DFT results

PBE0-D3(BJ)//ωB97X-D3(BJ) run on gaseous VEt3(OH), name: triethyl(hydroxo)vanadium (remark: not checked against measurements) finished: ionisation energy (vertical) = 7.13 eV, adiabatic IE = 6.79 eV, vertical electron affinity = 0.76 eV, electron affinity E(optimized neutral) − E(optimized anion) = 1.29 eV, E(neutral) − E(anion) at the anion's equilibrium geometry = 1.72 eV